Compound & Space group & Case & Functional & Remark & Magnetic moment per atom [μ_B/atom] & lab value \\
\hline
MnBi2Te4 & - & sheet, +1.5% biaxial strain in its plane & WC & - & 0.71 & - \\
monoclinic MnGeS2 & C2/m, monoclinic & (001) plane strained biaxially by -1.5% & r2SCAN & - & 0.00 & - \\
trigonal CoPtCu & P3m1, trigonal & same cell size and shape as CoNiCu & PBE & - & 0.56 & - \\
MnFePt & Fmm2 & - & PBEsol & - & 0.00 & - \\
Co3Fe2VO8 & R-3m & - & r2SCAN & - & 0.06 & - \\
monoclinic LiV2OF7 & Cm, monoclinic & - & PBE+U & - & 0.18 & - \\
MnSe2O6 & P21/c & +3% uniaxial strain along [001], other dimensions held & r2SCANh & - & 0.33 & - \\
monoclinic CaCoF5 & C2/c, monoclinic & - & r2SCAN & - & 0.00 & - \\
MnPtNi6 & P4/mmm & +1% uniaxial strain along [110] & PBEsol & - & 0.83 & - \\
cubic SrMn7O12 & Im-3, cubic & - & r2SCAN & - & 1.35 & - \\
MgNiClBr3 & - & sheet & PBEsol & - & 0.33 & - \\
cubic VO & - & (110) plane strained biaxially by -3% & AM05 & - & 0.00 & - \\
tetragonal Be12Cr & I4/mmm, tetragonal & - & PBEsol & - & 0.10 & saturation moment per atom = 0.023 μB (Mn12Th type) \\
hexagonal LuNi5 & P6/mmm, hexagonal & (11-20) plane strained biaxially by -1.2% & WC & - & 0.24 & - \\
orthorhombic CrNBr & Cmmm, orthorhombic & under an applied pressure of 6 GPa & r2SCAN & - & 0.67 & - \\
cubic FeIr3 & Pm-3m, cubic & - & PBE & not the ground state & 0.78 & - \\
tetragonal Fe2Co2Ni3 & I4mm, tetragonal & - & PBE & - & 1.45 & - \\
tetragonal Sr3NiFe2O6 & P4/mmm, tetragonal & - & PBE & - & 0.60 & - \\
L10 MnPd & P4/mmm, tetragonal & - & PBEsol & not the ground state & 2.22 & - \\
orthorhombic CoPd3Ni2 & Amm2, orthorhombic & - & PBE & - & 0.74 & - \\
VCl2 & C2/m & +2.25% biaxial strain in the (001) plane, other dimensions held & PBE+D3(BJ) & - & 0.00 & - \\
Cs2KMn2F9 & P63/mmc & - & PBE+U & - & 0.57 & - \\
monoclinic ordered Ta0.25Nb0.75VO5 & Pm, monoclinic & - & PBE+U & - & 0.00 & - \\
cubic ErS & Fm-3m, cubic & uniaxial ε_[001] = +2.4%, ε_⊥ = 0 & PBE & not the ground state & 1.11 & - \\